According to HSE06, substitutional chlorine on the oxygen site (ClO) in bixbyite In2O3 (Ia-3) (defect charge of +1) has a Cl–In distance (4th nearest In atom) of 2.64 Å and a bond-stretching force constant k between Cl and its 4th closest In atom of 2.7 eV/Å².